Computed values

* pristine (111) facet of Pt, ordered monolayer of the phosphonic acid C4H11O3P (R-PO(OH)2 → RPO3H* + ½ H2, R = butyl), 3.75 molecules per nm², 1 per cell: rev-vdW-DF2 (remark: this kind of calculation missed its lab check) film thickness from the topmost atom of the uncoated substrate to the topmost atom of the monolayer, ignoring hydrogen 6.2 Å
* P1 Ru1 Ti1 [P-62m, hexagonal], (0001) top surface, current in that plane and perpendicular to [11-20], single crystal with fully diffuse surfaces: RPBE + a Boltzmann size-effect model (remark: not checked against measurements; its bulk resistivity comes from a calculation that missed its lab check; the phonons aren't converged; the lattice has imaginary phonons at 295 K in one or more functionals; the mean free path is too short for Boltzmann transport to be reliable) thin-film resistivity at 295 K and 5 nm thickness 837 μΩ·cm, thin-film resistivity at 295 K and 10 nm thickness 818 μΩ·cm, thin-film resistivity at 295 K and 20 nm thickness 808 μΩ·cm
* amorphous gallium zinc oxide with an atomic Ga:Zn ratio of 1:5, Zn atom (bonded to 4 O; to 5 O without the defect; 2.44 Å from the defect) at an O vacancy (charge +2; the missing O was bonded to 1 Ga and 3 Zn; nearest metals Zn at 2.0 Å, Zn at 2.4 Å, Zn at 2.6 Å, Ga at 2.6 Å and Zn at 3.0 Å): LAK on r2SCAN geometries (remark: such values missed their lab check; a learned potential made the glass) ⁶⁷Zn NMR quadrupolar coupling parameter C_Q 29.3 MHz
* free-standing (112) slab of tetragonal (P42/nmc) Hf0.5Zr0.5O2 with 8 cation layers, indexed on a 3.6 × 3.6 × 5.2 Å cell, Hf and Zr in alternate planes, with 1 HCl taken up on each face per 37 Å² cell: r2SCAN+rVV10 (remark: not checked against measurements) E_rel of the parent crystal (reference: bulk monoclinic P21/c) 94.9 meV per cation
* a shorted capacitor of wurtzite Al0.67Sc0.33N (0001) between Ti-ended TiN(111) electrodes, 8 cation planes thick, ordered alloy with zigzag chains of the rarer cation, rock-salt TiN strained to fit the film, single domain, with Mg in place of all the outermost cations at its top interface: r2SCAN+rVV10 (remark: not checked against measurements; the electrode is strained by up to 5.6%; an interface reacted) Δ[(φn,top + φn,bottom)/2] between polarization states (up − down) -0.80 eV, Eup − E_down per unit area 0.49 J/m^2, voltage on the top electrode that equalizes the depths of the two ferroelectric wells, to first order -0.22 V
* C-type Y2O3, Hf-vacancy pair (Hf_{Y}–V_{O}), charge 0, spin 1/2, on the Y site with 6 O at a mean 2.28 Å, about C1 symmetry, nucleus: Hf with 5 O at 2.06 to 2.23 Å, part of the defect, 4.1 Å from the atom with the most spin: r2SCAN on HSE06 geometries local spin population from Voronoi analysis 0.059 electrons
* Ge-Si bond oxidation in an aqueous medium with H2SO5 as the oxidizing agent (SiGe represented by a GeH(SiH3)2-SiH3 cluster), 3 further explicit waters, etchant at 1 mol/L, its parts already together, one-step oxidation: ωB97M-V/SMD//B3LYP-D4 (remark: this method missed its lab check; the change with temperature is unreliable; probably too high, as this functional overestimates saddles with a long O-O bond; ωB97M-V's barriers for Ge and SiGe are far above those from measured etch rates) Gibbs energy of activation at 80 °C taken as the largest increase from the reactants or any preceding minimum 143.5 kJ/mol, per-bond log10 TST rate (rate in s⁻¹) for 1 M preassociated etchant at T = 80 °C -8.4, Gibbs energy of activation at 130 °C taken as the largest increase from the reactants or any preceding minimum 151.9 kJ/mol, per-bond log10 TST rate (rate in s⁻¹) for 1 M preassociated etchant at T = 130 °C -6.8
* amorphous 4:1:1 indium-gallium-zinc oxide, Zn atom (with a share of the trapped electrons; neighbours O at 1.90, 2.03 and 2.15 Å; nearest metal Ga at 2.41 Å; 1.73 Å from the defect) at an O vacancy (charge 0; the missing O was bonded to 2 In, 1 Ga and 1 Zn; nearest metals Zn at 1.7 Å, Ga at 2.0 Å, In at 2.4 Å, In at 2.6 Å and Ga at 3.2 Å): LAK on r2SCAN geometries (remark: such values missed their lab check; a learned potential made the glass) ⁶⁷Zn NMR quadrupolar coupling parameter C_Q 28.0 MHz, EFG asymmetry parameter η 0.46
* a shorted capacitor of polar (Pca21) Hf0.5Zr0.5O2 (001) on Ti-ended TiN(111) and under Ta(110), 8 cation planes thick, ordered alloy, rock-salt TiN and bcc Ta strained to fit the film, abrupt single-domain model, polarization counted from cubic fluorite, polarized toward the top interface, at the interface that the polarization points toward: r2SCAN+rVV10 (remark: not checked against measurements) vertical distance between the outermost film cations and the electrode's surface plane 2.64 Å, intralayer buckling of the electrode's 1st layer 0.64 Å, areal Bader charge density of the nearer half of the electrode 0.94 e/nm², mean Bader charge q_Bader of the film's outermost O -1.33 e, maximum vertical offset Δz of the film's O from its outermost cations (positive toward the electrode) 1.08 Å
* β-Si3N4(0001) with surface densities of 6.0 nm⁻² for NH2 and 6.0 nm⁻² for NH, band of the Si-N stretch of NH2 bonded to Hf and Si (3 modes per cell) at the reacting site before the step N-H* + N-Hf(NH2)3* → (N)2Hf(NH2)2* + NH3 (earlier: HfCl4 binds at N-H and loses Cl as HCl, then NH3 replaces the grafted group's Cl with NH2, releasing HCl (three times)), 1.5 nm² cell: GGA-PBEsol (remark: such values missed their lab check in r2SCAN+rVV10) harmonic band position averaged over modes with intensities as weights 777 cm-1
* SiH3SiHSiH3 on the Si-terminated (10-12) surface of NbSi2 precovered with 6.5 Br/nm², 1.53 nm² cell: rev-vdW-DF2 (remark: the surface itself rearranges; the layer rearranges into a higher form than its reference, and a lower one may exist; an adsorbed state may be short-lived) q_ads (Bader) 0.10 e, adsorption-induced work function change -0.07 eV, highest harmonic vibrational frequency of the adsorbate 2170 cm-1
* amorphous indium zinc oxide with an atomic In:Zn ratio of 1:2, O atom (bonded to 4 In; 2.32 Å from the defect) at interstitial H (charge +1; as a hydroxyl; nearest metals Zn at 2.3 Å, In at 2.5 Å, In at 2.6 Å, In at 2.8 Å and In at 2.9 Å): LAK on r2SCAN geometries (remark: such values missed their lab check; a learned potential made the glass) ¹⁷O quadrupolar coupling constant C_Q 1.12 MHz
* an N vacancy near the interface of pseudomorphic Al0.25Ga0.75N on GaN(0001), 6.2 Å into the GaN from interface 2, the N face, (000-1), of GaN against Al0.25Ga0.75N, total charge +1, reaction: the N vacancy + H2 → 2 H on its cations: HSE06 + transition-state theory with a kT/h prefactor (remark: one path at one site in one model; not checked against measurements) log10 of the reverse-reaction rate per second with zero-point vibrational energy correction, 125 °C -11.0, log10 of the reverse-reaction rate per second with zero-point vibrational energy correction, 400 °C -1.0
* hydroxylated α-cristobalite SiO2(101) (single silanols, 4.9 OH/nm²), C atom (in a molecule with no bond to the surface; bonded to 3 H and N; one of 2 alike) of intact adsorbed SiH3(NMe2), coverage 0.61 per nm²: PBEsol ΔSCF on r2SCAN+rVV10 geometries (remark: its lab check passed, but had no case like this) EB(C 1s) (adsorbate-free surface E_vac = 0, calibrated to one experimental line) 291.44 eV
* aqueous cleavage of the Ge-Ge bond of Ge(OH)2-Ge on an edge of a ten-atom cage cut from germanium and capped with H, as on a (100) face (a cluster model of germanium) by HF2⁻, 3 further explicit waters, etchant at 1 mol/L, associative path: ωB97M-V/SMD//B3LYP-D4 (remark: this method missed its lab check; ωB97M-V's barriers for Ge and SiGe are far above those from measured etch rates) Gibbs energy of activation at 25 °C taken as the largest increase from the reactants or any preceding minimum 115.1 kJ/mol, log10 of the reaction rate per bond in 1/s from the Eyring equation at 25 °C with 1 M etchant -7.4, Eyring log(k2/M⁻¹ s⁻¹) per bond at 25 °C and infinite dilution -7.4
* gaseous SiH2(NEtMe), name: (ethylmethylamido)dihydridosilicon: binary-encounter-Bethe (BEB) theory on Hartree-Fock orbitals with an ωB97M-V threshold (remark: this method missed its lab check) maximum total EI cross section 14.3 Å²
* zinc-blende CdTe [F-43m, cubic], Ge replacing Cd, net spin 0 μB at charge +2 and 1 μB at charge +1: r²SCAN (remark: such values missed their lab check) photoluminescence linewidth at 0 K for recombination of a conduction-band electron with the defect in charge state +2 0.17 eV
* N1 Ta2 [P-31m, trigonal], Be at an interstitial site: optB86b-vdW on r2SCAN geometries (remark: not checked against measurements) Be defect formation energy (reference: elemental bulk Be) 2.18 eV
* amorphous In-Ga oxide (In:Ga = 1:1), H atom (neighbours Ga at 1.55 Å (which has 3 O), In at 2.29 Å (5 O); nearest O at 2.60 and 2.63 Å) at interstitial H (charge -1; as H on metal; nearest metals Ga at 1.5 Å, In at 2.3 Å, Ga at 3.2 Å, In at 3.3 Å and Ga at 3.3 Å): r²SCAN (remark: such values missed their lab check, which had only other elements; a learned potential made the glass; usually not the lowest form at this charge) ²H C_Q 0.079 MHz, EFG asymmetry parameter η 0.10
* Si4O5N2 on (001) silicon, Si atom (bonded to 1 F at 1.62 Å and 3 Si at 2.34 to 2.46 Å; bonded to the added F; 1.2 Å into the Si from the interface) at an O vacancy with added 2 F (charge 0; 1.5 Å into the amorphous Si4O5N2 from the interface) in a stack: r2SCAN ΔSCF on HSE06 geometries (remark: atoms' shifts narrowly missed their lab check; one small model of the interface; the frozen core made Si's shifts 12% too large in test molecules) silicon 2p core-electron binding energy relative to its average inside the Si with the defect absent 1.21 eV
* an O vacancy with added SH near the interface of amorphous Al2O3 on amorphous InGaZnO4, 0.2 Å into the amorphous InGaZnO4 from interface 1: HSE (remark: one site in one model; a lower structure may be missing; the passivant doesn't stay bonded at the defect; an unsure charge correction; not checked against measurements) energy released on binding a free SH radical with the Fermi level at the top of the amorphous InGaZnO4 valence band 7.44 eV, BE vs. free SH radical (mid-gap EF in a-InGaZnO4, positive = bound) 3.51 eV
* C1 Mo2 [Pbcn, orthorhombic], ζ-Fe2N-type structure, axes a < c < b, in shear on (010) along [001], other stresses relaxed: r²SCAN (remark: past the first instability in r2SCAN) strain normal to the shear plane at 21% shear strain -0.1 %, strain normal to the shear plane at 21.9% shear strain -0.3 %
* clean 4H-SiC (11-20), surface Si atom (bonded to 3 C, and to N of the adsorbate; 0.1 Å below the adsorbate-free surface's top heavy atom) beside intact adsorbed aniline, coverage 0.93 per nm²: r2SCAN+rVV10 distance from Si to its nearest bonded C neighbour 1.77 Å, longest Si–C bond length 1.89 Å, d(Si–N_ads) 1.98 Å
* amorphous Ga-Zn oxide (Ga:Zn = 1:1), O atom (bonded to 2 Ga and 1 Zn; 3.61 Å from the defect) at an O vacancy (charge +2; the missing O was bonded to 2 Ga and 1 Zn; nearest metals Ga at 1.6 Å, Ga at 2.0 Å, Zn at 2.0 Å, Zn at 3.0 Å and Zn at 3.4 Å): r²SCAN (remark: such values missed their lab check; a learned potential made the glass; includes a lasting rearrangement of the glass) ¹⁷O quadrupolar coupling constant C_Q 5.57 MHz, EFG asymmetry parameter η 0.60
* breaking of the Si-N bond by F⁻(aq) in silicon nitride modeled as the cluster SiF3-N(SiH3)2, 6 further explicit waters, etchant at 1 mol/L, associative path: PBE0-D3(BJ)/SMD//B3LYP-D4 (remark: this method missed its lab check; no saddle was found, so a constrained structure stands in for it) free energy of the Si–F bond-forming transition state TS1 relative to the isolated reactants at 25 °C 25.5 kJ/mol
* single Br atom, free-standing graphene, 21.8° tilt grain boundary of 5- and 7-rings: RPBE-D3(0) on r2SCAN+rVV10 geometries (remark: r2SCAN+rVV10 missed the one such barrier measured; bonds of the sheet break open; partly strain, at r2SCAN+rVV10's lattice constant) energy of the penetration transition state with respect to the isolated atom 9.03 eV, permeation transition-state energy relative to ½ Br2 10.15 eV, transmission transition-state energy referenced to the adsorbed atom on the undefected layer 9.83 eV
* CH2NH adsorbed on θ-CuAl2(101) (Al/Cu-terminated): rev-vdW-DF2 change in zero-point energy upon adsorption 0.07 eV, q_ads (Bader) -1.35 e, adsorption-induced work function shift Δφ for a surface area of 1.41 nm² per adsorbate -0.21 eV, highest harmonic vibrational frequency of the adsorbate 3335 cm-1
* the reaction MoP(PF3)3* → Mo(PF3)3* + P* on Mo/N-terminated β-Mo2N(001): harmonic transition-state theory on rev-vdW-DF2 (remark: this method missed its lab check on barriers; the program warned about an electronic state; no saddle was found on the path) log10 of the forward rate constant in s⁻¹ at 200 °C 9.9, log10 of the forward rate constant in s⁻¹ at 300 °C 10.3, log10 of the forward rate constant in s⁻¹ at 400 °C 10.7, 300 °C reverse rate constant per site at unit coverages, log10(k/s⁻¹) 11.2
* all-amorphous Al2O3-on-In3GaZn2O8 stack, added N atom (bonded to 1 H at 1.03 Å and 3 O at 1.34 to 1.39 Å; 0.9 Å into the amorphous In3GaZn2O8 from the interface) at an O vacancy with added NH (charge +6; 0.6 Å into the amorphous In3GaZn2O8 from the interface) in a stack: PBEsol ΔSCF on HSE06 geometries (remark: atoms' shifts narrowly missed their lab check; one small model of the interface; includes a wider rearrangement of the stack; an unsure alignment; atoms move off their sites; the passivant doesn't stay bonded at the defect) N 1s BE vs. amorphous In3GaZn2O8 VBM (calibrated to one measured line) 406.03 eV
* HCOOH* dissociation to COOH* and H* on Rh(111) with 1.9 preadsorbed methylcyclopentadienyl groups per nm², 1.57 nm² cell: optB88-vdW//rev-vdW-DF2 (remark: not checked against measurements) ΔrE for separately adsorbed species -0.70 eV
* S_N at a two-Si-backed N dangling-bond site near the Si3N4/Si(001) interface, 4.1 Å into the amorphous Si3N4 from interface 2: r²SCAN (remark: one site in one model; shallow levels aren't counted) stable charge state throughout the Si band gap 0.00 e
* GaN(10-10) terminated by one OH per top Ga and one H per top N, loaded with 2.0 HF/nm², reaction HF(g) → HF(surface, split or whole), 0.99 nm² cell: HSE06//r2SCAN+rVV10 (remark: not checked against measurements; a rebuilt layer, which a real surface needn't reach) integral reaction energy at this coverage, averaged from zero coverage -0.82 eV, incremental reaction energy, averaged from 1.0 per nm² up to this coverage -0.67 eV